First-principles data

A surface N atom (bonded to H and Si, and to Hf of the adsorbate; accepting an H bond from N; 0.1 Å above the adsorbate-free surface's top heavy atom) beside the adsorbed product of the step N-H* + Hf(NEtMe)4 → N-Hf(NEtMe)3* + HNEtMe on Si3N4(0001) (β phase, NH2: 6.0 nm⁻², NH: 6.0 nm⁻²) (θ = 0.67 nm⁻²) was studied in r2SCAN on r2SCAN+rVV10 geometries (remark: the product may have lower forms), where its N Bader charge (ground state) equals -1.80 e and its Bader charge on N in the core-hole state, including the charge of the hole equals -1.47 e. Within r²SCAN, the (B(Ga) + H(i)) complex in wurtzite gallium nitride (charge +1, atom: N with 1 B at 1.52 Å and 3 Ga at 2.03 to 2.05 Å, 1.5 Å from the defect) is found to have a net Bader charge on N in the ground state of -1.82 e and a defect-induced change in the Bader charge on nitrogen of -0.21 e. An N atom (in C10H28N5Ta; bonded to H, 2 C and Ta) of reacted Ta(NMe2)5 (split into C10H28N5Ta (on Ir and O) and 2 × H (on Ir)) on Ir(111) with one fcc-bound O atom per four top-layer Ir atoms (2×2 periodicity) (θ = 0.98 nm⁻²) was studied in r2SCAN on r2SCAN+rVV10 geometries (remark: other products may be lower), where its N Bader charge (ground state) equals -1.19 e, its Bader charge on N in the core-hole state, including the charge of the hole equals -1.22 e and its gain in QTAIM electron population of the adsorbate due to the core hole (exaggerates the charge transfer) equals 0.46. Within r2SCAN on r2SCAN+rVV10 geometries, an N atom (bonded to 3 C, and to W of the surface) of intact adsorbed NMe3 on bare W(110) (coverage 0.88 per nm²) is found to have a N Bader charge (ground state) of -1.15 e, a Bader charge on N in the core-hole state, including the charge of the hole of -1.14 e and a gain in QTAIM electron population of the adsorbate due to the core hole (exaggerates the charge transfer) of 0.35.